Within r²SCAN with semicore states, an O atom (bonded to 1 In, 1 Ga and 1 Zn at 1.83 to 2.14 Å) in amorphous InGaZnO$_4$ with a low mass density of 5.24 g cm⁻³ (sample 3, generated by quenching, no defect introduced) (remark: such values missed their lab check; a learned potential made the glass) is found to have a quadrupole coupling C_Q of ¹⁷O of 4.70 MHz.

An inhibitor layer of butanal (bound by butanal → C4H7O* + ½ H2) on clean ruthenium (0001) surface (1.57 nm² supercell) was studied in r²SCAN+rVV10 (remark: this method missed its lab check on layers' densities and losses), where its saturation coverage (until sites run out or further molecules gain over 1.3 eV less than the first) equals 3.8 molecules per nm².

Fe on Si's site in alpha-quartz SiO2 in P3221 (charge 0, spin 2, about C2 symmetry, nucleus: O with 1 Si at 1.62 Å and 1 Fe at 1.74 Å, 1.74 Å from the atom with the most spin, mean of 2 alike) was studied in hybrid DFT (HSE06), where its net p spin on the atom (in its PAW sphere) equals 0.072 electrons.

Within r²SCAN+rVV10, the reaction Si2H6(g) → Si2H5* + H* (dissociative adsorption) at the two atoms of one dimer (bare Si and bare Si) on otherwise H-covered Si(001)-2×1 (2.36 nm² cell) is found to have a zero-point correction to the activation barrier (from the adsorbed state) of -0.02 eV, a zero-point correction to the transition-state energy (relative to the separated reactants) of 0.02 eV, a zero-point correction to the adsorption energy before reaction of 0.03 eV and a zero-point correction to the reaction energy (from the separated reactants to the product) of 0.05 eV.